Calculated properties

cubic cesium lead fluoride [Pm-3m] by PBE+D3(BJ) (remark: doubtful: it includes the strain energy of another functional's geometry) → formation energy -2.6 eV per atom
ordered Hf$_{0.5}$Ti$_{0.5}$B [Pmc2$_1$], -2% strain applied along the [100] axis by PET-MAD-S 1.6 (machine-learned potential) → energy relative to the unstrained cell 6.309 meV/atom, uniaxial stress, positive in tension -8.619 GPa
SnSe2, sheet by DFT-LDA (remark: without LO-TO splitting) → highest zone-center phonon frequency 263 cm⁻¹
Y$_2$AlN$_3$ [P-3m1], at 8 GPa by DFT (PBE) → mean electron effective mass 0.26 electron masses
Si$_2$GeO$_6$ [C2], -0.8% isotropic strain within the (010) plane by MACE-MPA-0 (machine-learned potential) → energy relative to the unstrained cell 0.644 meV/atom, mean in-plane stress, positive in tension -0.947 GPa
ordered MnSe$_{0.5}$Te$_{0.5}$ [P4/mmm] by DFT (PBE) (remark: not the ground state) → volume 22 Å³ per atom
BaHgF$_4$ [R-3m], at 8 GPa by DFT (PBEsol) → lattice constant a 4.061 Å, lattice constant c 19.55 Å, density 7.387 g/cm³, mean distance to the nearest neighbour 2.382 Å, shortest distance from Hg to its first shell of neighbours 2.296 Å, longest distance from Hg to its first shell of neighbours 2.434 Å
ordered Sn$_{0.2}$Si$_{0.8}$C [P3m1] by GLLB-SC → hole mass (harmonic mean over directions) 0.662 m_e
Na$_4$TiP$_2$O$_9$ [Cmme], shear strain of +2.25% between the [010] and [100] directions by DFT-LDA → calculated smallest direct gap 2.799 eV
InAlSe2 [Cm], -2% uniaxial strain along [100] by PBE+D3(BJ) → volume 24 Å³ per atom
YAl$_3$O$_6$ [R3] by TPSS (remark: doubtful) → hole mass (harmonic mean over directions) 1.051 m_e
CoNi$_2$Cu$_3$ [Pmmm], -3% strain applied along the [010] axis by DFT-LDA → density of states within about 0.2 eV of the Fermi level 0.847 states/eV per atom, spin polarisation near the Fermi level -56.95 %, largest spin moment on one atom 1.661 μB